compound; system; theory; remark; result
gaseous GeH3(vinyl); name: vinylgermane; G0W0@ωB97X-D3(BJ)//ωB97X-D3(BJ); -; binding energy of occupied level 7, counted from the highest, with levels of like energy grouped 19.6 eV
gaseous InMe(NMe2); name: (dimethylamido)(methyl)indium; G0W0@ωB97X-D3(BJ)//ωB97X-D3(BJ); not checked against measurements; "binding energy of occupied level 7, counted from the highest, with levels of like energy grouped 12.7 eV; binding energy of occupied level 8, counted from the highest, with levels of like energy grouped 13.4 eV; binding energy of occupied level 9, counted from the highest, with levels of like energy grouped 13.9 eV; binding energy of occupied level 10, counted from the highest, with levels of like energy grouped 14.6 eV; binding energy of occupied level 11, counted from the highest, with levels of like energy grouped 15.0 eV; binding energy of occupied level 12, counted from the highest, with levels of like energy grouped 15.5 eV"